Simulation summary

Compound, Case, Functional, Remark, Result
glassy InGaZnO4, "Zn atom (bonded to 4 O; 3.33 Å from the defect) at an O vacancy holding one H (charge -1; as H on metal; the missing O was bonded to 2 In, 1 Ga and 1 Zn; nearest metals In at 1.6 Å, In at 2.0 Å, Zn at 2.2 Å, Ga at 3.3 Å and Ga at 3.4 Å)", HSE06 on r²SCAN geometries, "such values missed their lab check; a learned potential made the glass; metals trap two of the electrons, and in HSE06 such forms are almost never as stable as charge +1", quadrupole coupling C_Q of ⁶⁷Zn 19.0 MHz
"indium zinc oxide (amorphous, 1 In per 3 Zn)", "Zn atom (bonded to 4 O at 1.92 to 2.05 Å), no defects, quench #3", DFT (r2SCAN), such values missed their lab check; a learned potential made the glass, quadrupole coupling C_Q of ⁶⁷Zn 27.1 MHz; field-gradient asymmetry η 0.48
amorphous oxide with a metal composition of In:Ga:Zn = 2:1:1, "Zn atom (bonded to 4 O at 1.87 to 2.04 Å), no defects, quench #6", r²SCAN with semicore states, "such values missed their lab check; a learned potential made the glass; the sign means little, as η is near 1", quadrupole coupling C_Q of ⁶⁷Zn 18.5 MHz
"indium zinc oxide (amorphous, 1 In per 2 Zn)", "Zn atom (bonded to 5 O at 1.94 to 2.22 Å), no defects, quench #1", HSE06 on r²SCAN geometries, such values missed their lab check; a learned potential made the glass, quadrupole coupling C_Q of ⁶⁷Zn -29.8 MHz